| crystal | symmetry | method | result |
|---|---|---|---|
| HfZrS₃Se | Pm | r²SCAN+D3(BJ) | lowest optical phonon frequency at Γ (imaginary shown as negative) 65.02 1/cm |
| KLaCs₂I₆ | R3 | HSE06 | theoretical direct gap Eg,dir 4.628 eV |
| Cs₂RbBi₃Te₂SSe₃ | P1 | r2SCAN | avg. distance from Rb to its 6 NNs 3.591 Å |
| SrBaAl₂ | Amm2 | LDA | D(E) averaged from about 0.2 eV below to about 0.2 eV above EF 1.157 states/eV per atom; average vF 2.408 10⁵ m/s |